When an O vacancy complexed with a W substitutional on Hf in monoclinic HfO2 (charge -1, spin 3/2, on the O site with 3 Hf at a mean 2.08 Å, about C1 symmetry, nucleus: Hf with 6 O at 2.04 to 2.25 Å, 2.95 Å from the atom with the most spin) is calculated with r²SCAN on HSE06 geometries (remark: hardly checked against measurements for such a metal; the isotropic part lacks core polarization), the isotropic hyperfine coupling constant of ¹⁷⁷Hf is -14.9 MHz and the ¹⁷⁷Hf dipolar HFC A_dip (A∥ = A_iso + 2A_dip) is 0.59 MHz.